Compound; Case; Method; Remark; Result
zircon-type ZrSiO4; complex formed by Y on the Zr site and Y on the Zr site, charge -1, spin 1/2, about Cs symmetry, nucleus: O with 1 Si at 1.60 Å and 2 Zr at 2.15 to 2.30 Å, 2.65 Å from the atom with the most spin, mean of 2 alike; r²SCAN on HSE06 geometries; the sign means little, as η is near 1; quadrupole coupling eQVzz/h of ¹⁷O 1.92 MHz
hydrogen interstitial defect in a-In-W-O, In/W = 14/1; S3 (156-atom structural model); DD-PBE0; "a learned potential made the glass; the activation energy is too high, to judge by measurements on In-Ga-Zn oxides"; long-range migration barrier from the deepest site (charge +1) 1.34 eV
an interstitial O2 molecule in amorphous In-Zn oxide (In:Zn = 2:1); mean over sites beside voids; HSE06 (relaxed in HSE06); "a learned potential made the glass; not checked against measurements, and a related check on crystals missed"; transition level below conduction band (0/-1) 0.60 eV
ZnTe (F-43m) at 6.25% Cl occupancy of the Te site (1.1×10²¹ Cl atoms per cm³); periodically repeated neutral impurity, at the pure host's r2SCAN+rVV10 lattice constants, SOC not included; DFT-r2SCAN; not checked against measurements; number of free electrons per dopant 1